- film of fcc gold (111) on orthorhombic AlGaN<sub>2</sub> (100) [wurtzite (11-20)], lattice match 3: r2SCAN+rVV10 shortest interatomic distance across the interface 2.27 Å, dipole-induced potential shift at the interface 0.784 eV
- Ca<sub>3</sub>Pt electrode on a-Al<sub>2</sub>O<sub>3</sub>: r2SCAN (remark: a learned potential made the glass) vacuum WF of the gate electrode with the dielectric removed 2.71 eV
- fcc silver (111)/tetragonal germanium dioxide (100) interface, lattice match 3: r2SCAN+rVV10 with HSE06 band edges (remark: this method failed a lab check: a barrier's change between two metals on one substrate) barrier height Φ<sub>Bn</sub> -0.246 eV, barrier height Φ<sub>Bp</sub> 4.00 eV
- cubic cadmium fluoride (110)/cubic aluminum phosphide (110) interface: r2SCAN+rVV10 with HSE06 band edges barrier height for holes going from the film to the substrate -3.61 eV, barrier height for electrons going from the substrate to the film -0.647 eV